We ran SCAN on rhombohedral Ga2NAs (R3m, No. 160) and found that its average volume per atom is 16.7 Å3/atom. We ran BEEF-vdW on tetragonal Cu4SnTe4 (I-42m, No. 121) and found that its average volume per atom is 26.3 Å3/atom. We ran rev-vdW-DF2 on InAu2Sb (Pm) and found that its near-Fermi-level density of states (DOS, window half-width ≈ 0.2 eV) is 0.409 states/eV per atom and its average Fermi velocity is 8.716 10⁵ m/s. We ran hybrid DFT (HSE06) on hexagonal ZrAuIn (P6_3mc, No. 186) and found that its B_0 is 108 GPa. We ran GAM on cubic TaCoSi (F-43m, No. 216) and found that its average volume per atom is 14.4 Å3/atom. When rhombohedral HgZn4SSe4 (R3m, No. 160) (biaxially strained by -0.5% in the (10-10) plane) is calculated with Stillinger-Weber (force field) (remark: without LO-TO splitting), the top zone-centre optical mode is 433 1/cm. When trigonal Au2CuAl3 (P-3m1, No. 164) is calculated with TM, the average volume per atom is 15.0 Å3/atom. When tetragonal SrIn4 (I4/mmm, No. 139) is calculated with hybrid DFT (HSE06), the average volume per atom is 29.5 Å3/atom. We ran TPSS on CaRh2P2 (I4/mmm) and found that its calculated bandgap is 0.00 eV. When tetragonal CuZn2GaTe4 (I-42m, No. 121) (biaxially strained by -0.8% in the (100) plane) is calculated with hybrid DFT (HSE06), the calculated minimum direct band gap is 1.702 eV, the strain energy per atom is 0.787 meV per atom and the average in-plane stress (tensile positive) is -0.566 GPa. When tetragonal ZrV2N (P4/nmm, No. 129) is calculated with DFT (PBEsol) (remark: without LO-TO splitting), the top zone-centre optical mode is 544 1/cm. We ran DFT (PBEsol) on tetragonal Fe8B3C (P422, No. 89) and found that its B_0 is 255 GPa.